Calculated properties

compound  symmetry  system  functional  result
orthorhombic ScGe (scandium monogermanide)  Cmcm  at 600 K  r2SCAN meta-GGA  cubic anharmonic force as a percentage of the harmonic force at classical thermal displacements 20; 4ph percentage of the scattering rate of heat-carrying modes 16; percentage contribution of tunneling to thermal conductivity 2
orthorhombic HfO₂ (hafnium(IV) oxide)  Pmn2₁  at 600 K  r2SCAN meta-GGA  cubic anharmonic force as a percentage of the harmonic force at classical thermal displacements 17; 4ph percentage of the scattering rate of heat-carrying modes 8; percentage contribution of tunneling to thermal conductivity 7
triclinic O14 P4 Rh2 Sr1  P1̄  at 600 K  r2SCAN meta-GGA  cubic anharmonic force as a percentage of the harmonic force at classical thermal displacements 18; 4ph percentage of the scattering rate of heat-carrying modes 30; percentage contribution of tunneling to thermal conductivity 35
monoclinic Cd2 P1 Sb3 Sn2  C2  at 300 K  r²SCAN+rVV10  cubic anharmonic force as a percentage of the harmonic force at classical thermal displacements 19; 4ph percentage of the scattering rate of heat-carrying modes 16; percentage contribution of tunneling to thermal conductivity 1
monoclinic O5 Sc2 Se1  P2₁/c  at 600 K  r2SCAN meta-GGA  cubic anharmonic force as a percentage of the harmonic force at classical thermal displacements 22; 4ph percentage of the scattering rate of heat-carrying modes 24; percentage contribution of tunneling to thermal conductivity 35
rhombohedral Nb3 O6 Zr1  R3̄  at 600 K  r2SCAN meta-GGA  cubic anharmonic force as a percentage of the harmonic force at classical thermal displacements 18; 4ph percentage of the scattering rate of heat-carrying modes 5; percentage contribution of tunneling to thermal conductivity 7
orthorhombic Cs1 F5 Pd2  Imma  at 300 K  r2SCAN meta-GGA  cubic anharmonic force as a percentage of the harmonic force at classical thermal displacements 23; 4ph percentage of the scattering rate of heat-carrying modes 21; percentage contribution of tunneling to thermal conductivity 24
orthorhombic Li₂O (dilithium oxide)  Pnma  at 300 K  r2SCAN meta-GGA  cubic anharmonic force as a percentage of the harmonic force at classical thermal displacements 17; 4ph percentage of the scattering rate of heat-carrying modes 18; percentage contribution of tunneling to thermal conductivity 30
hexagonal Cl3 La3 O6 U1  P6₃/m  at 300 K  r2SCAN meta-GGA  cubic anharmonic force as a percentage of the harmonic force at classical thermal displacements 14; 4ph percentage of the scattering rate of heat-carrying modes 7; percentage contribution of tunneling to thermal conductivity 20
cubic Ga4 Mn1  Im3̄m  at 300 K  r2SCAN meta-GGA  cubic anharmonic force as a percentage of the harmonic force at classical thermal displacements 15; 4ph percentage of the scattering rate of heat-carrying modes 11; percentage contribution of tunneling to thermal conductivity 2
rhombohedral Ba2 O32 Ta15  R3̄  at 300 K  r2SCAN meta-GGA  cubic anharmonic force as a percentage of the harmonic force at classical thermal displacements 15; 4ph percentage of the scattering rate of heat-carrying modes 5; percentage contribution of tunneling to thermal conductivity 16
tetragonal Ba1 O5 Pt1 Sm2  P4/mbm  at 600 K  r2SCAN meta-GGA  cubic anharmonic force as a percentage of the harmonic force at classical thermal displacements 22; 4ph percentage of the scattering rate of heat-carrying modes 18; percentage contribution of tunneling to thermal conductivity 32
barium tetragermanate-type BaSi₄O₉  P321  at 300 K  r2SCAN meta-GGA  cubic anharmonic force as a percentage of the harmonic force at classical thermal displacements 12; 4ph percentage of the scattering rate of heat-carrying modes 6; percentage contribution of tunneling to thermal conductivity 10
monoclinic O4 Rh1 Sb1  P2₁/c  at 600 K  r2SCAN meta-GGA  cubic anharmonic force as a percentage of the harmonic force at classical thermal displacements 18; 4ph percentage of the scattering rate of heat-carrying modes 31; percentage contribution of tunneling to thermal conductivity 6
LaCoIrO6  P312  at 300 K  r²SCAN+U  cubic anharmonic force as a percentage of the harmonic force at classical thermal displacements 15; 4ph percentage of the scattering rate of heat-carrying modes 6; percentage contribution of tunneling to thermal conductivity 3
orthorhombic Ge1 Lu2 O5  Pnma  at 600 K  r2SCAN meta-GGA  cubic anharmonic force as a percentage of the harmonic force at classical thermal displacements 20; 4ph percentage of the scattering rate of heat-carrying modes 6; percentage contribution of tunneling to thermal conductivity 15
cubic Se7 Te1 Zn8  F4̄3m  at 600 K  r2SCAN meta-GGA  cubic anharmonic force as a percentage of the harmonic force at classical thermal displacements 29; 4ph percentage of the scattering rate of heat-carrying modes 25
trigonal Na₃MoCl₆ (sodium hexachloromolybdate(III))  P3̄1c  at 300 K  r²SCAN+U+rVV10  cubic anharmonic force as a percentage of the harmonic force at classical thermal displacements 25; 4ph percentage of the scattering rate of heat-carrying modes 14; percentage contribution of tunneling to thermal conductivity 26
monoclinic Ca2 Mn1 O6 Ta1  P2₁/m  at 300 K  r²SCAN+U  cubic anharmonic force as a percentage of the harmonic force at classical thermal displacements 15; 4ph percentage of the scattering rate of heat-carrying modes 6; percentage contribution of tunneling to thermal conductivity 12
triclinic Ag2 Cd1 Ga2 S8 Zn3  P1  at 300 K  r2SCAN meta-GGA  cubic anharmonic force as a percentage of the harmonic force at classical thermal displacements 21; 4ph percentage of the scattering rate of heat-carrying modes 21; percentage contribution of tunneling to thermal conductivity 4
parsonsite (Pb₂UO₂(PO₄)₂)  -  at 300 K  r2SCAN meta-GGA  cubic anharmonic force as a percentage of the harmonic force at classical thermal displacements 14; 4ph percentage of the scattering rate of heat-carrying modes 20; percentage contribution of tunneling to thermal conductivity 27
Sr4Cu2O7  P21/c  at 600 K  r2SCAN meta-GGA  cubic anharmonic force as a percentage of the harmonic force at classical thermal displacements 23; 4ph percentage of the scattering rate of heat-carrying modes 12; percentage contribution of tunneling to thermal conductivity 23
ZrNCl  R-3m  at 300 K  r²SCAN+rVV10  cubic anharmonic force as a percentage of the harmonic force at classical thermal displacements 12; 4ph percentage of the scattering rate of heat-carrying modes 5; percentage contribution of tunneling to thermal conductivity 1
monoclinic Al2 Cr1 O5  C2/c  at 300 K  r²SCAN+U  cubic anharmonic force as a percentage of the harmonic force at classical thermal displacements 12; 4ph percentage of the scattering rate of heat-carrying modes 4; percentage contribution of tunneling to thermal conductivity 4